DFT results

[TASK] ZrCu2Sn (space group P63/mmc): density of electronic states g(E) within roughly 0.4 eV on either side of the Fermi level = 0.215 states/eV per atom